According to r2SCAN+rVV10, antipolar o-ZrO2 (Pbca) with Ce substituted at 6.25% of the cation sites (clamped to the polar phase's (111) plane at +1% biaxial strain, in its own lowest orientation, one quasi-random Zr30Ce2O64 cell) has an effective coordination number of Ce of 6.8, a mean bond length of Ce of 2.276 Å, an effective coordination number of Zr of 6.8, a mean bond length of Zr of 2.160 Å, an effective coordination number of O of 3.4 and a mean bond length of O of 2.164 Å.
At the r2SCAN+rVV10 level, rock salt ZnO with Ce on 4.17% of the cation sites and compensating vacancies on 4.17% of the cation sites (stress-free, one quasi-random Zn44Ce2O48 cell) shows an effective coordination number of Ce of 5.6, a mean bond length of Ce of 2.234 Å, an effective coordination number of Zn of 5.9, a mean bond length of Zn of 2.126 Å, an effective coordination number of O of 5.7 and a mean bond length of O of 2.130 Å.
According to r2SCAN+rVV10, cerium-doped Hf0.5Zr0.5O2 in the polar Pca2_1 phase, Ce on 12.5% of cation sites (clamped to the polar phase's (001) plane at -2% biaxial strain, in its own lowest orientation, one quasi-random Hf14Zr14Ce4O64 cell) has an effective coordination number of Ce of 6.7, a mean bond length of Ce of 2.266 Å, an effective coordination number of Hf of 6.7, a mean bond length of Hf of 2.134 Å, an effective coordination number of Zr of 6.7 and a mean bond length of Zr of 2.145 Å.